First-principles data

At the r2SCAN+rVV10 shifted to the HSE06 gap level, Br6K2Nb in I4/mmm, tetragonal shows a long-wavelength refractive index of 1.99, a high-frequency dielectric constant ε∞ of 3.95, a real refractive index (589 nm) of 2.06, a Δn (long-wavelength limit) of 0.124, a 589 nm birefringence of 0.167 and a threshold energy for direct absorption of 1 per micrometer of 1.74 eV.